Computed values

We ran PET-OMat-S (machine-learned potential) on Hg2Ge2PAs3 (C2) (+1% biaxial strain in the (001) plane, other dimensions held) and found that its strain energy is 2.038 meV/atom and its mean in-plane normal stress in the tension-positive convention is 1.221 GPa.
We ran DFT (PBEsol) on Ru4Co2PtNi (Amm2, no. 38) and found that its density of electronic states g(E) within roughly 0.2 eV on either side of the Fermi level is 1.308 states/eV per atom, its degree of spin polarisation around EF is 1.46 %, its GH is 126.2 GPa, its Young's modulus E in the Hill approximation is 330.3 GPa, its maximum atom-resolved spin moment is 1.195 μB and its Poisson's ratio (Voigt–Reuss–Hill average) is 0.309.
When MgZrCoIn (P4/nmm, no. 129) is calculated with PBEsol+DMFT, the highest long-lived on-site d-electron moment in the paramagnetic (PM) phase is 0.059 μB, the largest instantaneous d-shell magnetic moment is 1.466 μB and the effective mass enhancement is 1.176.
When YGe3 (I4/mmm) (on the lattice of YSi3) is calculated with r2SCAN meta-GGA (remark: doubtful), the density of electronic states g(E) within roughly 0.4 eV on either side of the Fermi level is 0.372 states/eV per atom.
When Nb2Ag (I4/mmm, no. 139) is calculated with DFT (PBEsol), the density of electronic states g(E) within roughly 0.2 eV on either side of the Fermi level is 0.696 states/eV per atom and the ⟨vF⟩ is 5.323 10⁵ m/s.
When Ba4CuAgSb2O8 (I4/mmm) is calculated with MACE-MPA-0 (machine-learned potential), the enthalpy of formation is -1.63 eV per atom.
When La6CoSn2 (P-62m) (+0.75% biaxial strain in the (0001) plane) is calculated with r2SCAN+rVV10, the volume is 30.5 Å³ per atom.
When BeCu2GeS4 (I-4, no. 82) (-1% biaxial strain in the (001) plane) is calculated with HSE12s, the onset of the high-absorption region (α ≥ 10/μm) is 3.227 eV, the R(589 nm) is 21.73 %, the refractive index n (λ = 589 nm) is 2.747, the Im(ñ) at 589 nm is 0.000, the refractive index n (λ = 193 nm) is 2.837 and the Im(ñ) at 193 nm is 1.085.
When Ni5FeCo4 (P4/mmm, no. 123) is calculated with rev-vdW-DF2+SOC, the density of electronic states g(E) within roughly 0.2 eV on either side of the Fermi level is 1.386 states/eV per atom, the maximum atom-resolved spin moment is 2.674 μB and the maximum absolute m_orb over all atomic sites is 0.107 μB.
We ran PBEsol+D3 on C3BrN (P21/m, no. 11) and found that its volume is 17.0 Å³ per atom.
We ran MACE-MPA-0 (machine-learned potential) on Ti4AuAsO2 (P-6m2) (remark: doubtful: it relaxed to a cell whose proportions differ from the given one's by over 8%) and found that its volume is 13.1 Å³ per atom.
When silicon(IV) selenide (I4/mcm, no. 140) is calculated with HSEsol, the theoretical energy band gap is 2.83 eV. Experiment gives SiSe2 (phase not stated) a band gap of 2.4 eV.
When ReW3S4Te4 (Pm, no. 6) is calculated with r2SCAN+D3(BJ), the theoretical energy band gap is 0.00 eV.
We ran r2SCAN+SOC on Ta2Se3 (P21/m, no. 11) (+1.5% biaxial strain in the (100) plane, other dimensions held) and found that its density of electronic states g(E) within roughly 0.2 eV on either side of the Fermi level is 0.394 states/eV per atom.
When CsPbCO3H (P-6m2) (at 3 GPa) is calculated with r2SCAN meta-GGA, the electron effective mass m* is 0.17 m₀.
We ran MACE-MPA-0 (machine-learned potential) on Pb2TaO4 (I4/mmm, no. 139) (remark: doubtful: the cell is unstable against strain in DFT) and found that its C11 is 225.2 GPa, its C12 is 73.06 GPa, its C13 is 74.54 GPa, its C33 is 143.0 GPa and its C44 is -20.74 GPa.
We ran DFT-LDA on AgFe2SbTe4 (Ama2, no. 40) (remark: not the ground state; doubtful: it includes the strain energy of another functional's geometry) and found that its ΔE vs. I-42m order is 13.19 meV/atom.
When MgGa2Te4 (I422, no. 97) is calculated with BEEF-vdW, the density of electronic states g(E) within roughly 0.2 eV on either side of the Fermi level is 0.111 states/eV per atom.
When SiTe3 (P4/mmm) is calculated with MACE-MPA-0 (machine-learned potential) (remark: without LO-TO splitting), the highest phonon wavenumber at q = 0 (without LO–TO splitting) is 116 cm⁻¹.
We ran PBEsol+SOC on CoIn4 (Im-3m) and found that its magnetic moment is 0.19 μB per atom.
We ran evGW0@r2SCAN on CaIn2As2 (P63/mmc, no. 194) and found that its theoretical min. direct gap is 0.612 eV.
We ran DFT-LDA on C10H6O6 (C2/c, no. 15) (at 6 GPa) and found that its theoretical min. direct gap is 2.106 eV.
When Hf5MoC6 (C2/m, no. 12) is calculated with PET-OMAD-S (machine-learned potential), the enthalpy of formation is -0.86 eV per atom.
When HfZr2CoNi2Al3 (Amm2) (+2% biaxial strain in the (001) plane) is calculated with DFT (PBEsol), the density of electronic states g(E) within roughly 0.2 eV on either side of the Fermi level is 0.719 states/eV per atom, the strain energy is 8.471 meV/atom and the mean in-plane normal stress in the tension-positive convention is 4.304 GPa.
When CrCo2Te4 (C2/m) (on the lattice of CrRh2Te4) is calculated with PBEsol+SOC, the density of electronic states g(E) within roughly 0.2 eV on either side of the Fermi level is 0.578 states/eV per atom, the maximum atom-resolved spin moment is 2.997 μB and the maximum absolute m_orb over all atomic sites is 0.036 μB.
When InGaS3 (P61, no. 169) (-2% biaxial strain in the (0001) plane) is calculated with DFT (PBEsol), the electron effective mass m* is 0.20 m₀.
We ran SevenNet-0 (machine-learned potential) on Ti4N3 (I4/mmm, no. 139) (at 2.5 GPa) and found that its volume is 10.8 Å³ per atom.
When VTaNbN3 (P3m1) is calculated with r2SCAN meta-GGA, the theoretical energy band gap is 0.00 eV.
We ran PBEsol+SOC on CrCu2ZnN (P4/mmm, no. 123) (-4.5% biaxial strain in the (001) plane) and found that its magnetic moment is 0.23 μB per atom.
When YSc2InC (P4/mmm, no. 123) is calculated with DFT (PBEsol), the density of electronic states g(E) within roughly 0.2 eV on either side of the Fermi level is 0.221 states/eV per atom, the GH is 78.19 GPa, the Young's modulus E in the Hill approximation is 184.9 GPa, the C11 is 204.3 GPa, the C12 is 56.27 GPa and the C13 is 33.74 GPa.
When Sr2ScAgO6 (Fm-3m) is calculated with MACE-MPA-0 (machine-learned potential), the enthalpy of formation is -2.05 eV per atom.
When VCu5 (Cmmm, no. 65) is calculated with DFT (PBEsol), the density of electronic states g(E) within roughly 0.2 eV on either side of the Fermi level is 0.714 states/eV per atom, the degree of spin polarisation around EF is 26.03 % and the maximum atom-resolved spin moment is 1.573 μB.